Computed values

Calculations on a 0°-aligned WSe2/WSe2 bilayer with both layers on AbA sites (compressive normal stress of 4 GPa across the layers, letters run bottom to top, capital letters denote anions) with rev-vdW-DF2 (remark: not checked against measurements; sensitive to the choice of valence shells) yield a H − H(AbA BcB) of 210.35 meV per unit cell and an interlayer distance between facing atomic planes of 3.418 Å.
With LAK on r2SCAN geometries, we obtain for a Zn atom (bonded to 5 O; 4.00 Å from the defect) at interstitial H (charge -1; as a hydroxyl; nearest metals Ga at 2.4 Å, Zn at 2.5 Å, Zn at 2.5 Å, Zn at 2.6 Å and Zn at 3.0 Å) in amorphous Ga-Zn oxide (Ga:Zn = 1:5) (remark: such values missed their lab check; a learned potential made the glass; it may ionize in a larger cell; metals trap two of the electrons, and in HSE06 such forms are almost never as stable as charge +1; includes a lasting rearrangement of the glass) a zinc-67 quadrupolar coupling C_Q of 18.2 MHz.
With ωB97M-V/C-PCM//B3LYP-D4, we obtain for the aqueous oxidation of the Ga-As bond of Ga(OH)2(H2O)-AsH2 (a cluster model of GaAs) by H2O2 with H3O⁺ (3 further explicit waters, etchant at 1 mol/L, its parts already together, an alternative to the lowest path found, one-step oxidation) (remark: this method missed its lab check; a closed shell was kept, though an open one is lower; probably too high, as this functional overestimates saddles with a long O-O bond; the metal has fewer neighbors than in many solids, so may react far more easily than its film; the metal may hold too few waters; ωB97M-V's barriers on metals are below measured ones) a Δ‡G at 25 °C (greatest increase from the reactants or any preceding local minimum) of 132.6 kJ/mol.
With optB88-vdW//rev-vdW-DF2, we obtain for the dissociation of adsorbed MoO2Br2 into adsorbed MoOBr2 and O on H-precovered Mo(110) (10.7 H atoms per nm²) (slab area 1.12 × 10⁻¹⁴ cm² per cell) (remark: the same calculation in rev-vdW-DF2 missed its lab check on clean surfaces' barriers; the layer rearranges into a higher form than its reference, and a lower one may exist) a TS energy vs. gas-phase reactant of -3.89 eV and a ΔEa,app (covered − clean), with gas-phase reference states of 1.14 eV.